First-principles data

## HfO₂:Ba (Pca2₁, 3.12% cation-site substitution, 1.56% of O sites vacant for charge balance), Hf₃₁BaO₆₃ SQS (one configuration), (001) film, in-plane strain +2% biaxial, single domain, long axis labelled 1, polarization axis labelled 3 with its sense taken from the fluorite parent
DFT (r2SCAN) results
remark: not checked against measurements
stiffness tensor element c11: 159 GPa
stiffness tensor element c22: 338 GPa
stiffness tensor element c33: 337 GPa
stiffness tensor element c23: 93 GPa
stiffness tensor element c13: 30 GPa
stiffness tensor element c12: 35 GPa

## aminated monoclinic HfO2(001), with 3.8 bridging NH2 and 3.8 bridging OH per nm², recoil ejection of NH2 from the surface, recoil group: whole NH₂, direction: outward normal, N-Hf bonds to surface: 2, depth of group's N below highest atom: 0.82 Å, cell: 1.06 nm², temperature: 0 K
HSE06 on r2SCAN geometries results
remark: not checked against measurements
energy cost of removing a neutral NH₂ group with both fragment and surface held rigid: 4.97 eV